| Crystal | Symmetry | Case | Theory | Ionization potential [eV] | measured |
|---|---|---|---|---|---|
| BaCrO4 | I41/amd | (100) surface, 7.8 Å film | r2SCAN | 7.1 | - |
| CsAuSe3 | C2/c | (001) surface, 10.6 Å film | r2SCAN | 5.2 | - |
| Cs2LuAgF6 (cesium lutetium silver fluoride) | Fm-3m, No. 225 | (110) slab, 6.4 Å film | r2SCAN | 6.4 | - |
| lead(IV) sulfide (PbS2) | - | slab model of the (010) surface, about 10 Å thick | r2SCAN | 4.3 | - |
| cubic barium fluoride(110) | - | 6.5 Å film | HSE06 | 7.6 | - |
| ScSe2 | P-1 | sheet, 3 layers | LDA | 6.2 | - |
| CdI2-type silicon disulfide | - | two-dimensional structure, 2 layers | HSE06+D3 | 7.0 | - |
| Pb2HgS2I2(010) | C2/m, No. 12 | 4.4 Å film | PBEsol | 5.8 | - |
| Fr3FeF6 (francium iron fluoride) | Fm-3m, No. 225 | (110) slab, 6.8 Å film | HSE06 | 6.9 | - |
| LuBiO3 | Pnma | (100) surface, 12.2 Å film | r2SCAN+D3(BJ) | 5.7 | - |
| ordered ZnS0.4Se0.2Te0.4(100) | I-4m2, No. 119 | 6.1 Å film | HSE06 | 5.6 | - |
| CaMg2AsSb(11-20) | P3m1, No. 156 | 9.0 Å film | r2SCAN+rVV10 | 4.6 | - |
| Pb4CdS5 (lead cadmium sulfide) | Immm, No. 71 | (010) slab, 11.7 Å film | HSE12s | 4.7 | - |
| BaMgAsF | - | slab model of the (100) surface, about 11 Å thick (on the ordered crystal's own axes) | HSE06 | 4.1 | - |
| AcHO2(100) | P21/m, No. 11 | 17.3 Å film | LDA | 4.7 | - |
| β-barium hexafluorozirconate(110) | - | 9.5 Å film | r2SCAN | 8.8 | - |
| cadmium sulfide (CdS) | R3m, No. 160 | (11-20) slab, 6.2 Å film | HSE06 | 6.6 | CdS (P63mc): ionisation energy = 7.21 eV |
| BiSbSeTe2 | Cm, No. 8 | two-dimensional structure, 1 layer | rVV10 | 5.3 | - |
| MgAgCl3 | P-31m | (10-10) surface, 11.4 Å film | N12 | 7.2 | - |
| ordered AgTe0.5S0.5(100) | Cmc21, No. 36 | 4.4 Å film | SG4 | 4.8 | - |
| SrBiO3 (strontium bismuth oxide) | R-3, No. 148 | (11-20) slab, 12.2 Å film | r2SCAN+D3(BJ)-ATM | 5.2 | - |
| ordered Mg0.5Zn0.5S(010) | Pmc21, No. 26 | 20.3 Å film | mBEEF | 6.5 | - |
| KZnP (potassium zinc phosphide) | - | slab model of the (11-20) surface, about 8 Å thick, with Na for the outermost K | N12 | 4.4 | - |
| GaB3N3P(11-20) | P3m1, No. 156 | 5.8 Å film | PBEsol | 4.9 | - |